Computed values

When wurtzite ZnO with Cd on 8.33% of the cation sites ((0001) film at 0% biaxial strain, one quasi-random Zn44Cd4O48 cell) is calculated with r²SCAN+rVV10, the average Z*_Born(Zn) for directions perpendicular to c is 2.10 e, the average Born effective charge of Zn along the c axis is 2.15 e, the average Z*_Born(Cd) for directions perpendicular to c is 2.20 e, the average Born effective charge of Cd along the c axis is 2.25 e, the average Z*_Born(O) for directions perpendicular to c is -2.11 e and the average Born effective charge of O along the c axis is -2.16 e.